Simulation summary

compound  symmetry  system  functional  remark  result
clean tungsten (110) surface  -  reaction Ru(tmm)(CO)3 → C7H5O3Ru* + H* (by C-H scission; Ru(tmm)(CO)3 = tricarbonyl(trimethylenemethane)ruthenium) at a full inhibitor layer of pyridine (bound by pyridine → C5H4N* + ½ H2; 4.7 per nm²), in-plane cell area 1.48 nm², pressure of the gas 10 Pa  transition-state theory on r²SCAN+rVV10  not checked against measurements; from a constrained structure, not a true saddle; the inhibitors move aside, over an unknown barrier; the top may be a constrained point on the way into the layer; with estimated vibrations  Arrhenius activation energy of the reaction from the adsorbed state at 250 °C 2.31 eV; log10(A / s⁻¹) for the reaction from the adsorbed state at 250 °C 10.4; log10 k_fwd (k_fwd in s⁻¹, adsorbed reactant) at 250 °C -11.8; log10(k_−1/s⁻¹) for the reverse step at 250 °C 3.6; log10 of the probability of reaction per gas-surface collision at 250 °C -25.7
V_Rh migration along the CsCl-type RhAl Σ3(111)[1-10] STGB  -  -  RPBE  not checked against measurements  migration barrier along [1-10] 1.78 eV; migration barrier along [11-2] 1.78 eV; lowest-direction migration energy relative to bulk -1.42 eV; migration barrier in the easiest direction minus the bulk's, plus the segregation energy -1.57 eV
c-boron nitride  -  Ti substituting for B (Ti_{B})  HSE06  this method missed its lab check on levels  emission linewidth at 300 K for hole capture by the 0 charge state 0.61 eV
gas-phase reaction Rh(EtCp)(chd) → Rh(cyclo[CH2CHCHCHCHCH]) + cyclo[C(CH2CH3)CHCH2CHCH]  -  chd: 1,3-cyclohexadiene  rev-vdW-DF2//PBE0-D3(BJ)  the same calculation in ωB97M-V missed its lab check on main-group barriers; the saddle lies below the separated products; a bond opens before this saddle, over an unknown barrier  ΔH‡_298 (single step) 241.1 kJ mol⁻¹
layered h-GaN (constrained flat) doped with 4.17 cat.% Be and with O on 4.17% of the anion sites  -  zero stress, one Ga46Be2N46O2 special quasirandom structure (SQS)  r2SCAN  not checked against measurements  energy above the wurtzite phase 469.6 meV per formula unit
baddeleyite-type (P21/c) Hf0.5Zr0.5O2 with Ge substituting 6.25% of the cations and uncompensated vacancies on 1.56% of the O sites  -  zero stress, one Hf15Zr15Ge2O63 special quasirandom structure (SQS)  r2SCAN  not checked against measurements  mean static dielectric constant at fixed strain 18.7; average high-frequency dielectric constant ε∞ 4.72; smallest principal component of the clamped static dielectric tensor 16.1; middle principal static relative permittivity at fixed strain 19.1; highest principal static relative permittivity at constant strain 20.9
cubic indium phosphide  F-43m  phosphorus–indium divacancy (V_{P}–V_{In}), charge -1, spin 1/2, about C3v symmetry, nucleus: In with 4 P at 2.55 to 2.58 Å, 4.06 Å from the atom with the most spin, mean of 3 alike  DD-PBE0 on HSE06 geometries  this charge is never the stable one; the isotropic part lacks core polarization  ¹¹⁵In isotropic hyperfine constant 52.5 MHz; ¹¹⁵In dipolar hyperfine coupling T (A∥ = A_iso + 2T) 3.57 MHz
polar orthorhombic (Pca21) HfO2 with Si on 6.25% of the cation sites, with the dopants filling adjacent cation planes in turn, normal to the polar phase's b axis  -  stress-free, Hf30Si2O64 cell, uniform polarization reversal through the tetragonal structure  r2SCAN  not checked against measurements  end-point energy difference of the switching path (final minus initial) at fixed dopant arrangement 0.4 meV per formula unit; Ps along c (ΔP/2) 30.5 μC/cm2
single O atom inserted into amorphous MoN  -  in one cell, at the highest saddle of the easiest endless path, with nearby atoms Mo 1.99, Mo 2.11, Mo 2.12, Mo 2.17 Å away  r2SCAN  a learned potential made the glass  net Bader charge of the oxygen atom -1.17 e; approx. partial volume V_O 8.6 Å3; change in the cell's magnetic moment on adding O 1.05 μB; Δr_max over all host atoms (found for N) 1.58 Å
Hf on In's site with added H near the interface of amorphous HfO2 on amorphous In2O3  -  3.0 Å into the amorphous In2O3 from interface 1  HISS  one site in one model; includes a wider rearrangement of the stack; not checked against measurements  energy released on binding a free H atom, with the defect in charge state +3 both before and after 3.60 eV; hydrogen binding energy (positive when bound, relative to the free atom) for EF at the top of the valence band of amorphous In2O3 6.47 eV; energy released on binding a free H atom, with the Fermi level at mid-gap of amorphous In2O3 4.99 eV
clean Si(001)-2×1  -  reaction SiH2Cl2(g) → SiHCl2* + H* (dissociative adsorption; SiHCl2 goes to the Ge atom and H to the Si atom) at neighbouring atoms of two dimers in one row (bare Si and bare Ge), 2.36 nm² cell  transition-state theory on r²SCAN+rVV10  this method missed its lab check on barriers; the path was followed in a higher electronic state  log10 of the rate constant in s⁻¹ from the adsorbed state at 800 °C 10.2; log10 of the rate constant in s⁻¹ from the adsorbed state at 1000 °C 10.4
Cl/Si(100)-(2×1) at one Cl per dimer atom  -  reaction Cl* + SiHCl3 → H* + SiCl4, in-plane cell area 1.18 nm², pressure of the gas 10 Pa  transition-state theory on rev-vdW-DF2//r²SCAN+rVV10  this method missed its lab check on sticking probabilities  base-10 logarithm of the per-site net rate in s⁻¹ at 150 °C, assuming no competing reactions -20.1; base-10 logarithm of the per-site net rate in s⁻¹ at 250 °C, assuming no competing reactions -16.3; base-10 logarithm of the per-site net rate in s⁻¹ at 350 °C, assuming no competing reactions -13.7; base-10 logarithm of the per-site net rate in s⁻¹ at 450 °C, assuming no competing reactions -11.8
indium gallium oxide (amorphous, 1 In per 5 Ga)  -  O atom (bonded to 3 Ga; 2.48 Å from the defect) at interstitial H (charge -1; as H on metal; nearest metals Ga at 1.6 Å, Ga at 2.0 Å, Ga at 2.4 Å, In at 3.1 Å and Ga at 3.2 Å)  HSE06 on r²SCAN geometries  such values missed their lab check; a learned potential made the glass; usually not the lowest form at this charge; the sign means little, as η is near 1  ¹⁷O quadrupolar coupling constant C_Q 3.73 MHz
CH3NHC* → CH3NC* + H* on Mo(110)  -  -  RPBE//rev-vdW-DF2  not checked against measurements  reaction energy for separately adsorbed reactants and products -0.54 eV
isolated neutral Ge–I diatomic system  -  state: lowest found, energy reference: free atoms  scalar-relativistic MP2  not checked against measurements  potential energy of interaction with the atoms 1.4 Å apart 35.74 eV; potential energy of interaction with the atoms 1.5 Å apart 23.19 eV; potential energy of interaction with the atoms 1.6 Å apart 14.49 eV; potential energy of interaction with the atoms 1.8 Å apart 4.339 eV; potential energy of interaction with the atoms 2 Å apart -0.366 eV; potential energy of interaction with the atoms 2.2 Å apart -2.369 eV
CH2CC* → CHCC* + H* on Ru(10-15)  -  -  harmonic transition-state theory on optB88-vdW//rev-vdW-DF2  the same calculation in rev-vdW-DF2 missed its lab check on barriers  log10 of the forward rate constant in s⁻¹ at 200 °C 4.7; log10 of the forward rate constant in s⁻¹ at 300 °C 6.3; log10 of the forward rate constant in s⁻¹ at 400 °C 7.4; log₁₀(k_−1/s⁻¹), reverse step, per site with θ = 1 for each reacting adsorbate, T = 300 °C 6.4